DFT results

Ba1 Pt2 Zn2 (I4/mmm)
functional: MACE-MPA-0 (machine-learned potential)
elastic modulus C44: 32.02 GPa
Poisson's ratio (Hill): 0.365
longitudinal wave velocity of the polycrystalline aggregate: 3.349 km/s
polycrystalline shear wave velocity: 1.544 km/s
θ_D^el: 186.1 K

ordered BaSe0.75Te0.25 (I4/mmm)
functional: vdW-DF-C09
elastic modulus C44: 13.51 GPa
Poisson's ratio (Hill): 0.265
longitudinal wave velocity of the polycrystalline aggregate: 3.678 km/s
polycrystalline shear wave velocity: 2.081 km/s
θ_D^el: 206.6 K

Ga1 Li1 O6 Pb2 (P-31m)
functional: MACE-MPA-0 (machine-learned potential)
elastic modulus C44: 44.90 GPa
Poisson's ratio (Hill): 0.316
longitudinal wave velocity of the polycrystalline aggregate: 5.065 km/s
polycrystalline shear wave velocity: 2.627 km/s
θ_D^el: 378.7 K

Ag1 B1 Ge1 O4 (I-4)
functional: MACE-MPA-0+D3(BJ) (machine-learned potential)
elastic modulus C44: 24.28 GPa
Poisson's ratio (Hill): 0.373
longitudinal wave velocity of the polycrystalline aggregate: 5.643 km/s
polycrystalline shear wave velocity: 2.541 km/s
θ_D^el: 370.5 K

Au1 Ni2 Zr2 (P4/mbm)
functional: EAM (force field)
remark: doubtful: it relaxed to a cell whose proportions differ from the given one's by over 8%
elastic modulus C44: 75.15 GPa
Poisson's ratio (Hill): 0.388
longitudinal wave velocity of the polycrystalline aggregate: 4.424 km/s
polycrystalline shear wave velocity: 1.896 km/s
θ_D^el: 248.7 K

Ag1 Mg2 Ni1 (P4/mmm)
functional: PET-OMat-S (machine-learned potential)
elastic modulus C44: 54.38 GPa
Poisson's ratio (Hill): 0.329
longitudinal wave velocity of the polycrystalline aggregate: 4.501 km/s
polycrystalline shear wave velocity: 2.270 km/s
θ_D^el: 299.3 K

Si6 V1 W2 (I4/mmm)
functional: PET-MAD-S 1.6 (machine-learned potential)
elastic modulus C44: 209.2 GPa
Poisson's ratio (Hill): 0.153
longitudinal wave velocity of the polycrystalline aggregate: 7.308 km/s
polycrystalline shear wave velocity: 4.678 km/s
θ_D^el: 650.8 K

Co2 Pt1 Ti1 (P4/mmm)
functional: MACE-MPA-0 (machine-learned potential)
elastic modulus C44: 148.0 GPa
Poisson's ratio (Hill): 0.280

In2 Mg4 N1 (I41/amd)
functional: MACE-MPA-0 (machine-learned potential)
elastic modulus C44: 36.45 GPa
Poisson's ratio (Hill): 0.270
longitudinal wave velocity of the polycrystalline aggregate: 4.772 km/s
polycrystalline shear wave velocity: 2.677 km/s
θ_D^el: 337.4 K

Ti2V4W3 (P-3m1)
functional: MACE-MPA-0 (machine-learned potential)
elastic modulus C44: 61.45 GPa
Poisson's ratio (Hill): 0.397
longitudinal wave velocity of the polycrystalline aggregate: 4.998 km/s
polycrystalline shear wave velocity: 2.068 km/s
θ_D^el: 282.5 K

LaAgW2O8 (silver lanthanum tungstate) (I-4)
functional: PET-OMat-S (machine-learned potential)
elastic modulus C44: 10.71 GPa
frequency of the highest optical mode at Γ in the computed cell: 853.7 cm⁻¹
Poisson's ratio (Hill): 0.393
longitudinal wave velocity of the polycrystalline aggregate: 3.591 km/s
polycrystalline shear wave velocity: 1.508 km/s
θ_D^el: 207.6 K

Ga1 Pd1 Ru2 Sc4 (R-3m)
functional: PET-OMAD-S (machine-learned potential)
elastic modulus C44: 42.89 GPa
Poisson's ratio (Hill): 0.333
longitudinal wave velocity of the polycrystalline aggregate: 5.165 km/s
polycrystalline shear wave velocity: 2.582 km/s
θ_D^el: 337.2 K

Ba1 In3 Mn1 (Pm-3m)
functional: r2SCAN meta-GGA
elastic modulus C44: 13.50 GPa
maximum spin magnetic moment on a single atom: 2.736 μ_B
Poisson's ratio (Hill): 0.260
longitudinal wave velocity of the polycrystalline aggregate: 3.490 km/s
polycrystalline shear wave velocity: 1.989 km/s
θ_D^el: 217.0 K

Ag1 Au4 Pd4 (I4/mmm)
functional: EAM (force field)
elastic modulus C44: 55.75 GPa
Poisson's ratio (Hill): 0.397
longitudinal wave velocity of the polycrystalline aggregate: 3.786 km/s
polycrystalline shear wave velocity: 1.563 km/s
θ_D^el: 209.4 K

Pt4NiCu4 (I4/mmm)
functional: EAM (force field)
elastic modulus C44: 76.37 GPa
Poisson's ratio (Hill): 0.380
longitudinal wave velocity of the polycrystalline aggregate: 3.943 km/s
polycrystalline shear wave velocity: 1.736 km/s
θ_D^el: 251.1 K

Pt3 Te8 (R-3)
functional: MACE-MPA-0 (machine-learned potential)
elastic modulus C44: 33.28 GPa
Poisson's ratio (Hill): 0.268
longitudinal wave velocity of the polycrystalline aggregate: 2.884 km/s
polycrystalline shear wave velocity: 1.624 km/s
θ_D^el: 180.5 K

Na4InRh3Se8 (R-3m)
functional: PET-OMat-S (machine-learned potential)
elastic modulus C44: 18.16 GPa
frequency of the highest optical mode at Γ in the computed cell: 225.4 cm⁻¹
mixing energy relative to NaRhSe2 and NaInSe2 in the R-3m structure: 13.02 meV per atom
Poisson's ratio (Hill): 0.283
longitudinal wave velocity of the polycrystalline aggregate: 3.914 km/s
polycrystalline shear wave velocity: 2.154 km/s

Ag4Sn (I4/m)
functional: PET-MAD-S 1.6 (machine-learned potential)
elastic modulus C44: 21.43 GPa
Poisson's ratio (Hill): 0.407
longitudinal wave velocity of the polycrystalline aggregate: 3.138 km/s
polycrystalline shear wave velocity: 1.243 km/s
θ_D^el: 158.0 K

Ga2 Se2 Te1 (I41md)
functional: PET-MAD-S 1.6 (machine-learned potential)
elastic modulus C44: 19.74 GPa
Poisson's ratio (Hill): 0.207
longitudinal wave velocity of the polycrystalline aggregate: 3.224 km/s
polycrystalline shear wave velocity: 1.960 km/s
θ_D^el: 209.9 K

Ba1 Ge2 Rh3 (P6/mmm)
functional: HSE06 hybrid DFT
elastic modulus C44: 78.80 GPa
Poisson's ratio (Hill): 0.268
longitudinal wave velocity of the polycrystalline aggregate: 5.157 km/s
polycrystalline shear wave velocity: 2.904 km/s
θ_D^el: 366.4 K

Fe7 Pd1 Pt6 (P4/mmm)
functional: MACE-MPA-0 (machine-learned potential)
elastic modulus C44: 102.4 GPa
Poisson's ratio (Hill): 0.313

CsInBiH (P3m1)
functional: DFT (PBEsol)
elastic modulus C44: 12.59 GPa
Poisson's ratio (Hill): 0.267
longitudinal wave velocity of the polycrystalline aggregate: 2.455 km/s
polycrystalline shear wave velocity: 1.384 km/s
θ_D^el: 144.0 K

Pd2 Sb1 Y1 (P63/mmc)
functional: SevenNet-0 (machine-learned potential)
elastic modulus C44: 28.27 GPa
Poisson's ratio (Hill): 0.388
longitudinal wave velocity of the polycrystalline aggregate: 4.203 km/s
polycrystalline shear wave velocity: 1.798 km/s
θ_D^el: 220.3 K

CsScMnBr6 (P312)
functional: MACE-MPA-0 (machine-learned potential)
elastic modulus C44: 4.99 GPa
Poisson's ratio (Hill): 0.329

Ni1 Pd2 Zn3 (P4/mmm)
functional: SevenNet-0 (machine-learned potential)
remark: doubtful: it relaxed to a cell whose proportions differ from the given one's by over 8%
elastic modulus C44: 48.78 GPa
Poisson's ratio (Hill): 0.422

Cu1 Pd2 Sc3 (P4/mmm)
functional: SevenNet-l3i5 (machine-learned potential)
elastic modulus C44: 22.36 GPa
Poisson's ratio (Hill): 0.397
longitudinal wave velocity of the polycrystalline aggregate: 4.610 km/s
polycrystalline shear wave velocity: 1.906 km/s
θ_D^el: 245.7 K

Ag1 Al3 Ta2 (P63/mmc)
functional: SevenNet-0 (machine-learned potential)
elastic modulus C44: 26.30 GPa
Poisson's ratio (Hill): 0.356
longitudinal wave velocity of the polycrystalline aggregate: 4.569 km/s
polycrystalline shear wave velocity: 2.160 km/s
θ_D^el: 286.1 K

Pd2 W1 (I4/mmm)
functional: PET-MAD-S 1.6 (machine-learned potential)
elastic modulus C44: 101.9 GPa
Poisson's ratio (Hill): 0.332

W2RuPt (I4/mmm)
functional: PET-OMat-S (machine-learned potential)
elastic modulus C44: 194.0 GPa
Poisson's ratio (Hill): 0.277
longitudinal wave velocity of the polycrystalline aggregate: 5.291 km/s
polycrystalline shear wave velocity: 2.938 km/s
θ_D^el: 393.1 K

Bi2 Ga1 Zr6 (P-62m)
functional: PET-OMat-S (machine-learned potential)
elastic modulus C44: 55.15 GPa
Poisson's ratio (Hill): 0.292
longitudinal wave velocity of the polycrystalline aggregate: 4.446 km/s
polycrystalline shear wave velocity: 2.411 km/s
θ_D^el: 281.5 K

Cd1 In1 P1 Se1 (R3m)
functional: MACE-MPA-0 (machine-learned potential)
elastic modulus C44: 15.71 GPa
Poisson's ratio (Hill): 0.342
longitudinal wave velocity of the polycrystalline aggregate: 3.917 km/s
polycrystalline shear wave velocity: 1.921 km/s
θ_D^el: 211.7 K

YPt2B2C (yttrium platinum borocarbide) (I4/mmm)
functional: PET-OMat-S (machine-learned potential)
elastic modulus C44: 60.46 GPa
Poisson's ratio (Hill): 0.321